DFT results

Formula  Symmetry  System  Method  Formation enthalpy [eV atom⁻¹]  experiment
NbZr$_{4}$N$_{2}$  I4/mmm, no. 139  -  GGA-PBEsol  -1.08  -
antiperovskite InTi$_{3}$N  -  no spin  r²SCAN  -0.97  -
CaV3O8  P21/m  -  r2SCAN+U  -2.61  -
Ta$_{2}$AsTe  P$\bar{6}$m2, no. 187  -  r²SCAN  -0.23  -
Sn$_{3}$TiHf$_{4}$O$_{16}$  P2, no. 3  -  r²SCAN  -2.98  -
V$_{3}$AuBa$_{5}$O$_{12}$  P6$_{3}$/m, no. 176  -  r2SCAN+U  -2.90  -
Mo3Al2Ge4  C2  -  r²SCAN  -0.22  -
Lu2W3O12  Ia-3d  -  r2SCANh  -2.77  -
LiSc(OCN)$_{2}$(OH)$_{2}$  Cm, no. 8  -  HSE  -1.41  -
TaO$_{2}$ (tantalum dioxide)  C2/m, no. 12  -  r2SCAN+rVV10  -2.91  -
TiO$_{2}$ (titanium dioxide)  P$\bar{3}$1m, no. 162  -  HSE  -3.12  TiO2 (rutile, P42/mnm): formation enthalpy = -944 kJ/mol (298 K)
Si$_{31}$C$_{33}$  P$\bar{4}$3m, no. 215  -  r²SCAN  -0.24  -
NbGe$_{2}$ (niobium digermanide)  P6$_{2}$22, no. 180  -  r²SCAN  -0.33  formation enthalpy = -87.1 kJ/mol (hexagonal, 298 K, derived from disproportionation temperature and thermodynamic data)
FeCsO$_{4}$  Pnma, no. 62  -  r2SCAN+U  -0.89  -
Hf$_{3}$Te$_{4}$  P6$_{3}$/m, no. 176  -  r2SCAN+rVV10  -0.87  -
AlWC$_{2}$  P6$_{3}$/mmc, no. 194  -  r²SCAN  0.09  -